First-principles data

* Sc2FeAuC [P4/mmm]: r2SCAN σ_abs/V for a small spherical nanoparticle in water at λ = 400–700 nm 17 μm²/μm³, σ_abs/V for a small spherical nanoparticle in water at λ = 700–1350 nm 8.9 μm²/μm³
* BeSe2O5 [P-1]: r²SCAN+rVV10 shifted to the HSE06 gap 589 nm refractive index along an indicatrix axis inclined at 13° to a 1.76, 589 nm index of refraction with vibration direction nearly normal to (001) 1.87, refractive index at 589 nm in a direction 31° from the b axis 1.99
* BaPuCl5 [C2/c]: r²SCAN+U net spin moment 0.71 μB per atom
* Th6Mn23-type Yb6Fe23: r2SCAN interband imaginary permittivity ε″ at 3 eV 15, interband imaginary permittivity ε″ at 5 eV 5.3
* Ag4Ni3Sb2O10 [C2/m]: r²SCAN+U elastic modulus c44 5.2 GPa, elastic modulus c55 8.5 GPa, elastic modulus c66 66.2 GPa, elastic modulus c15 1.3 GPa, elastic modulus c25 0.0 GPa, elastic modulus c35 4.3 GPa
* La12Co5Bi [Immm]: r2SCAN net spin moment 0.01 μB per atom
* LaTaN2 [Pnma]: r2SCAN modulus of rigidity (G) 121 GPa, Young's modulus E 304 GPa, Poisson's coefficient ν 0.26, mass per unit volume 10.3 g/cc, incompressibility K 206 GPa, universal elastic anisotropy (A_U) 0.17
* La2Pt6ZnB [R-3m]: r2SCAN V/N 18.4 Å³/atom
* Y3Zn2Ga9 [Immm]: r2SCAN interband imaginary permittivity ε″ at 0.5 eV 81, interband imaginary permittivity ε″ at 0.75 eV 64, interband imaginary permittivity ε″ at 1 eV 53, interband imaginary permittivity ε″ at 1.25 eV 46, interband imaginary permittivity ε″ at 1.5 eV 36, interband imaginary permittivity ε″ at 2 eV 29
* C10H12INO6S [P1]: HSE06 calculated energy band gap 4.80 eV
* Ca2Cu2Zn [Immm]: r2SCAN avg. Bader vol. (Ca) 15.3 Å³, avg. Bader vol. (Cu) 23.8 Å³, avg. Bader vol. (Zn) 25.1 Å³
* Ti3V2Ga3 [Immm]: r2SCAN nearest-neighbour V–Ga distance 2.61 angstrom, nearest-neighbour Ti–V distance 2.65 angstrom, nearest-neighbour Ti–Ga distance 2.68 angstrom
* HoSeF [Pnma]: r2SCAN average electron effective mass 0.73 m0
* Ac2O(CN2)2 [C2/c]: r2SCAN avg. Bader vol. (Ac) 21.8 Å³, avg. Bader vol. (C) 6.2 Å³, avg. Bader vol. (O) 14.0 Å³, avg. Bader vol. (N) 16.8 Å³
* Ba2MgAu3Ge4 [P-4m2]: r2SCAN PDOS(E_F) of barium 5d orbitals per eV per atom of Ba 0.33, PDOS(E_F) of gold 5d orbitals per eV per atom of Au 0.13, PDOS(E_F) of germanium 4s orbitals per eV per atom of Ge 0.048, PDOS(E_F) of germanium 4p orbitals per eV per atom of Ge 0.54
* C5H8O4 [C2/c]: r²SCAN+rVV10 shifted to the HSE06 gap principal refractive index at 589 nm (axis inclined 29° to c) 1.54, 589 nm refractive index along an indicatrix axis inclined at 18° to a 1.62, b-axis refractive index at 589 nm 1.64
* TlNp2Br8 [P-1]: r²SCAN+U enthalpy of formation -1.60 eV atom⁻¹
* PdIr5S8 [F-43m]: r2SCAN avg. Bader vol. (Pd) 19.8 Å³, avg. Bader vol. (Ir) 16.6 Å³, avg. Bader vol. (S) 17.3 Å³
* NH4PbI3 [Pnma]: r²SCAN+rVV10 electron density-of-states effective mass 1.3 m0, electron effective density of states (Nc) at room temperature 3.9e+19 cm^-3, energy separation between the two lowest conduction bands 0.00 eV, valence-band hole effective mass 1.3 m0, hole density-of-states effective mass 2.1 m0, N_v at room temperature 7.8e+19 cm^-3
* Li7P3S11 [P-1]: r²SCAN + spin-orbit coupling magnitude of the valence-band spin splitting 0.00 meV, valence-band linear Rashba/Dresselhaus spin-splitting coefficient 0.00 eV Å, conduction-band spin splitting 0.00 meV, coefficient α of the linear-in-k spin splitting in the conduction band 0.00 eV Å
* La2Nb2N5 [C2/m]: r2SCAN visible light transmittance of a 10 nm film 62 %, width of the photon-energy range with hyperbolic dispersion 0.28 eV, average interband ε₂ between 800 and 2500 nm 3.9
* Ra3SeO6 [R-3]: r2SCAN nearest-neighbour Se–O distance 1.82 angstrom, nearest-neighbour Ra–O distance 2.58 angstrom
* CaBiCr2O8 [F222]: r²SCAN+U ω_p 0.43 eV, rms band velocity at the Fermi level 0.97 ×10⁵ m/s, ρ_0 × λ 308 ×10⁻¹⁶ Ω m², ħω_p,min 0.37 eV, maximum plasma frequency 0.52 eV, ρ × λ (best axis) 266 ×10⁻¹⁶ Ω m²
* Sr3Mg7Ga4 [C2/m]: r2SCAN ω_p 3.25 eV, rms band velocity at the Fermi level 4.67 ×10⁵ m/s, ρ_0 × λ 22.9 ×10⁻¹⁶ Ω m², ħω_p,min 2.98 eV, maximum plasma frequency 3.65 eV, ρ × λ (best axis) 17.8 ×10⁻¹⁶ Ω m²